DFT-PBEsol predicts that CdZnO₂ (space group P3m1, #156) (biaxially strained by +2% in the (0001) plane) has a lattice parameter along the a axis of 3.448 Å, a unit-cell edge length c of 5.522 Å, a mass density of 6.130 g/cc, a ⟨d_NN⟩ of 2.029 Å, a minimum distance from Cd to its nearest neighbors of 2.163 Å and a longest Cd bond length in the first coordination shell of 2.211 Å.

PBE+D3(BJ) predicts that HfTiS₄ (space group P2/m, #10) (under 1 GPa pressure) has a lattice parameter along the a axis of 5.550 Å, a b-axis length of 3.476 Å, a unit-cell edge length c of 6.011 Å, a mass density of 5.077 g/cc, a ⟨d_NN⟩ of 2.443 Å and a minimum distance from Ti to its nearest neighbors of 2.427 Å.

DFT-PBEsol gives Si₉C (space group Imm2, #44) a lattice parameter along the a axis of 3.666 Å, a b-axis length of 18.57 Å, a unit-cell edge length c of 5.200 Å, a mass density of 2.484 g/cc, a ⟨d_NN⟩ of 2.174 Å and a minimum distance from C to its nearest neighbors of 1.916 Å.

DFT-r2SCAN gives Pb₂ZrTiO₆ (PZT 50/50) (space group P4/mmm, #123) (under 6 GPa pressure) a lattice parameter along the a axis of 4.029 Å, a unit-cell edge length c of 7.979 Å, a mass density of 8.325 g/cc, a ⟨d_NN⟩ of 2.129 Å, a minimum distance from Pb to its nearest neighbors of 2.763 Å and a longest Pb bond length in the first coordination shell of 2.909 Å.

DFT-r2SCAN gives wurtzite ZnS (space group P63mc) (-1% biaxial strain in the (0001) plane) a lattice parameter along the a axis of 3.765 Å, a unit-cell edge length c of 6.279 Å, a mass density of 4.197 g/cc, a ⟨d_NN⟩ of 2.320 Å, a minimum distance from Zn to its nearest neighbors of 2.320 Å and a longest Zn bond length in the first coordination shell of 2.330 Å. As measured, unstrained ZnS (hexagonal, P63mc) has a = 3.822, c = 6.259 Å. As measured, unstrained ZnS (wurtzite 2H, P63mc) has a density of 4.09 g/cm³ (X-ray density).

DFT-PBEsol gives ScTi6Nb (space group P-6m2) a lattice parameter along the a axis of 5.883 Å, a unit-cell edge length c of 4.670 Å, a mass density of 5.043 g/cc, a ⟨d_NN⟩ of 2.868 Å, a minimum distance from Sc to its nearest neighbors of 2.922 Å and a longest Sc bond length in the first coordination shell of 2.941 Å.

DFT-PBEsol gives GeSiO₄ (space group C2, #5) (biaxially strained by +0.75% in the (001) plane) a lattice parameter along the a axis of 8.978 Å, a b-axis length of 5.073 Å, a unit-cell edge length c of 8.412 Å, a mass density of 2.856 g/cc, a ⟨d_NN⟩ of 1.688 Å and a minimum distance from Ge to its nearest neighbors of 1.759 Å.

DFT-PBEsol gives Zr2NbV2Re (space group C2/m) (+1.5% biaxial strain in the (010) plane) a lattice parameter along the a axis of 9.097 Å, a b-axis length of 5.177 Å, a unit-cell edge length c of 5.332 Å, a mass density of 9.005 g/cc, a ⟨d_NN⟩ of 2.761 Å and a minimum distance from Re to its nearest neighbors of 2.617 Å.